Computed values

gas-phase ion-pair formation e⁻ + TiF(NMe2) → Ti(NMe2)⁺ + F⁻ + e⁻ / CCSD(T)//ωB97X-D3(BJ) (remark: not checked against measurements) / thermochemical threshold energy at 0 K 9.24 eV
gas-phase ion-pair formation e⁻ + ZrCl4(OMe2) → ZrCl3(OMe2)⁺ + Cl⁻ + e⁻ / PBE0-D3(BJ)//ωB97X-D3(BJ) (remark: not checked against measurements) / thermochemical threshold energy at 0 K 7.09 eV
dissociative electron ionisation of an isolated AuCl(NH$_3$) molecule giving neutral Au(NH$_3$), Cl⁺ and 2 outgoing electrons / PBE0-D3(BJ)//ωB97X-D3(BJ) (remark: not checked against measurements) / thermochemical threshold energy at 0 K 17.33 eV
the gas-phase dissociative electron attachment e⁻ + NiHI → NiH⁻ + I / CCSD(T)//ωB97X-D3(BJ) (remark: not checked against measurements; a ground state's spin is unsure) / thermochemical threshold energy at 0 K 1.71 eV
gas-phase dissociative electron attachment e⁻ + GaMe2(NH2) → GaMe2⁻ + NH2 / PBE0-D3(BJ)//ωB97X-D3(BJ) (remark: not checked against measurements) / thermochemical threshold energy at 0 K 2.97 eV
dissociation of an isolated GeOF molecule into GeF and O⁻ upon capture of a free electron / r²SCAN-D4//ωB97X-D3(BJ) (remark: not checked against measurements) / thermochemical threshold energy at 0 K 2.78 eV
gas-phase dissociative ionization e⁻ + ZnMe2(NH3) → ZnMe2⁺ + NH3 + 2 e⁻ / ωB97M-V//ωB97X-D3(BJ) (remark: not checked against measurements) / thermochemical threshold energy at 0 K 9.30 eV
gas-phase EI fragmentation pathway Ru(C$_2$H$_4$)(CO)$_3$ + e⁻ → [Ru(CO)$_3$]⁺ + C$_2$H$_4$ + 2e⁻ / ωB97M-V//ωB97X-D3(BJ) (remark: not checked against measurements; far from the other functionals) / thermochemical threshold energy at 0 K 8.59 eV